DFT results

r²SCAN gives orthorhombic Tl2Pd3Se4 (Fmmm, No. 69) a net magnetic moment μ of 0.00 Bohr magnetons per atom.
AMSET without the carriers' screening of phonons (r2SCAN's bands fitted to HSE06's, with spin-orbit coupling) gives orthorhombic HgCd2Se2S (Cmc21, No. 36) an n-type carrier mobility at 600 K computed with AMSET of 159 cm²/Vs, a maximum n-type power factor at 600 K (AMSET) of 3.4 μW/(cm K²), a thermoelectric power from AMSET for 10¹⁹ electrons/cm³ at 600 K of -130 μV/K, a peak n-type ZT at 600 K with an assumed lattice thermal conductivity of 0.17, a μe (AMSET, 600 K, second-best axis) of 155 cm²/Vs and an intrinsic electron–polar-phonon scattering rate at 600 K of 90.0 per ps.
r²SCAN gives the (131) surface of Na3Sr2TaO6 (C2/m) a VBM depth below vacuum of 3.94 eV.
phonons alone in r2SCAN, at 300 K gives maslovite (BiPtTe) an electron mean free path λ at room temperature (r2SCAN) of 6.5 nm.